formula	space group	system	theory	remark	me* [m_e]	measured
marshite (CuI)	-	(111) plane strained biaxially by +2%	RPBE+U	-	0.20	unstrained CuI (F-43m): electron mass 0.33 m_e
Pd1 Pt1 S2 Se2	P2_1/c	(001) plane strained biaxially by +1.6%	GGA-PBEsol	doubtful: the k-points may have missed a band edge, or a crossing of bands	0.76	-
K1 S2 Sb1	R-3m	-	DFT-LDA	-	0.23	-
Ga3AlO6	Cm	-0.5% biaxial strain in the (100) plane	PBE+SOC	-	0.26	-
NaLiNb2O6	R3	+1.5% shear strain between [0001] and [11-20]	GGA-PBE	doubtful	2.39	-
In1 N6 Sc5	C2/m	-	GGA-PBEsol	-	0.25	-
Ca1 O3 Sn1	R-3	-	PBE+D3(BJ)	-	0.38	-
CdTi2GeO6	R3	-	GGA-PBE	doubtful	1.48	-
In2Ga3P5	I-4m2	-	GGA-PBE	-	0.07	-
ordered Sn0.2Si0.8C	R3m	under biaxial strain of +1.5% in the (10-10) plane, other dimensions fixed	PBE+D3(BJ)	-	0.37	-
Al1 As3 Ga2	Cm	-	AM05	-	0.05	-
Cu1 Nb1 O3	R-3c	-3% [11-20] uniaxial strain	GGA-PBE	doubtful: the gap is so narrow that the bands may be inverted	0.45	-